Task: estimate the PBEsol+SOC result for Fe3Co2 in P-3m1.
Answer: density of states within about 0.2 eV of the Fermi level 0.678 states/eV per atom, largest spin moment on one atom 2.722 μB and largest orbital moment on one atom, in size 0.063 μB

Task: estimate the PBEsol+DMFT result for Mn3CP in Cmcm.
Answer: largest lasting moment of a d shell in the paramagnet 1.914 μB and largest instantaneous moment of a d shell 2.590 μB

Q: What does PBEsol+SOC give for Ti2VAu in P4/mmm?
A: The density of states within about 0.2 eV of the Fermi level is 1.116 states/eV per atom and the mean Fermi velocity is 2.857 10⁵ m/s.

Task: estimate the MS-B86bl result for Ag2CuAu9 in C2/m (remark: doubtful: it includes the strain energy of another functional's geometry).
Answer: formation energy 0.0 eV/atom

Task: estimate the r2SCAN meta-GGA result for Pt3Ni4Cu in I4/mmm (at 5 GPa) (remark: doubtful).
Answer: orbital moment of the most magnetic element 0.042 μB

Task: estimate the SevenNet-l3i5 (machine-learned potential) result for Mn3Ga5 in Pmmm.
Answer: shear modulus (Hill average) 21.98 GPa, Young's modulus (Hill average) 59.53 GPa, Poisson's ratio (Hill average) 0.354, longitudinal speed of sound in a polycrystal 3.598 km/s, transverse speed of sound in a polycrystal 1.709 km/s and elastic Debye temperature 236.6 K

Task: estimate the PBEsol+SOC result for Fe5PtCoNi3 in P4mm.
Answer: density of states within about 0.2 eV of the Fermi level 0.861 states/eV per atom, largest spin moment on one atom 2.658 μB and largest orbital moment on one atom, in size 0.088 μB

Task: estimate the DFT (PBEsol) result for Fe3Co3Pt2 in P4mm.
Answer: lattice constant a 2.763 Å, lattice constant c 12.58 Å, density 12.70 g/cm³ and mean distance to the nearest neighbour 2.454 Å

Q: What does CHGNet 0.3.0 (machine-learned potential) give for Ti2NiF9 in P-3m1?
A: The shear modulus (Hill average) is 32.90 GPa, the Young's modulus (Hill average) is 88.10 GPa, the elastic constant C11 is 132.4 GPa, the elastic constant C12 is 58.46 GPa, the elastic constant C13 is 80.85 GPa and the elastic constant C33 is 115.6 GPa.

Task: estimate the PBEsol+DMFT result for rutile-type palladium(II) fluoride in P42/mnm.
Answer: largest lasting moment of a d shell in the paramagnet 1.854 μB and largest instantaneous moment of a d shell 1.893 μB

Task: estimate the DFT (PBEsol) result for HfZr2N in Cmmm.
Answer: transverse speed of sound in a polycrystal 2.575 km/s and elastic Debye temperature 331.1 K

Task: estimate the DFT (PBEsol) result for NaYSSe in R3m.
Answer: volume 23 Å³/atom

Q: What does DFT-LDA give for KTaO2 in R3m?
A: The lowest optical phonon at the zone centre (negative if imaginary) is 125.1 cm⁻¹.

Task: estimate the r2SCAN meta-GGA result for Ca2MoO4 in I4/mmm.
Answer: lattice constant a 3.846 Å, lattice constant c 12.29 Å, density 4.385 g/cm³ and mean distance to the nearest neighbour 2.052 Å

Q: What does DFT-LDA give for Mg2RhAl in P63/mmc?
A: The density of states within about 0.2 eV of the Fermi level is 0.565 states/eV per atom.

Q: What does r²SCAN+rVV10 give for SrCdS2O8 in R-3 (remark: doubtful: it includes the strain energy of another functional's geometry)?
A: The formation energy is -2.1 eV/atom.